BiAsS3 (space group Pnma) by r²SCAN and r²SCAN+rVV10 → static dielectric constant 95.5
Mg14ZnNiO16 (space group Pmmm) by r²SCAN+U and HSE06 → static dielectric constant 10.4
LiSrN (space group P42/mmc) by r²SCAN → static dielectric constant 12.4
CuIn5S8 thiospinel by r²SCAN → static dielectric constant 13.2
C9H20Br5N (space group I-4) by r²SCAN and r²SCAN+rVV10 → static dielectric constant 4.6
YBiSe3 (space group R3m) by r²SCAN and r²SCAN+rVV10 → static dielectric constant 27.4
Zr2Ru3Sb2 (space group R3m) by r²SCAN → static dielectric constant 44.4
MgCd3Te4 (space group I-42m) by r²SCAN and r²SCAN+rVV10 → static dielectric constant 9.5
CuGaSnS4 (space group I-4) by r²SCAN → static dielectric constant 9.9
Pb2(SeO4)F2 (space group C2/c) by r²SCAN → static dielectric constant 28.1
BaSF (space group C2/m) by r²SCAN → static dielectric constant 9.5
Mg3Ga2Se6 (space group R3) by r²SCAN and r²SCAN+rVV10 → static dielectric constant 8.1
SrZnNiF6 (space group P-31c) by r²SCAN+U and HSE06 → static dielectric constant 6.6
Li2ZnSiO4 (space group Pmn21) by r²SCAN → static dielectric constant 6.2
protactinium tetrachloride (space group I41/amd) by r²SCAN+rVV10 and HSE06 → static dielectric constant 11.4
CuFeF6 (space group R-3) by r²SCAN+U and HSE06 → static dielectric constant 7.7
AgZnCrF6 (space group P-31c) by r²SCAN+U and HSE06 → static dielectric constant 5.9
bismuth titanate (space group Cc) by r²SCAN → static dielectric constant 95.4; vs experiment: Bi4Ti3O12 (phase not stated): static permittivity 112 (298 K, at 1 kHz)
PbZrO4 (space group I41md) by r²SCAN → static dielectric constant 26.9
Tb3Cu3Sb4 (space group I-43d) by r²SCAN → static dielectric constant 30.3
Ca2InRuO6 (space group P21/c) by r²SCAN and HSE06 → static dielectric constant 20.2
BaCo(SeO4)2 (space group R-3) by r²SCAN+U and HSE06 → static dielectric constant 8.4
K4Nb2Si8O23 (space group P-1) by r²SCAN → static dielectric constant 8.2
tricalcium uranate (space group P21/c) by r²SCAN → static dielectric constant 20.5
Cs3NiF7 (space group P4/mbm) by r²SCAN+U → static dielectric constant 7.3
Li5SbO5 (space group C2/m) by r²SCAN → static dielectric constant 10.9
high-temperature clinoenstatite (magnesium metasilicate) by r²SCAN → static dielectric constant 6.5; vs experiment: MgSiO3 (enstatite, Pbca): static permittivity 8.23 (natural mineral)
Bi2O2(SO4) (space group C2/c) by r²SCAN → static dielectric constant 39.7
Cu6TaVSe8 (space group P-4m2) by r²SCAN → static dielectric constant 7.5
enargite-type copper thiophosphate by r²SCAN → static dielectric constant 9.9
Cs2Hg3I8 (space group Cm) by r²SCAN and r²SCAN+rVV10 → static dielectric constant 9.2
CuInSiSe4 (space group I-4) by r²SCAN and r²SCAN+rVV10 → static dielectric constant 10.1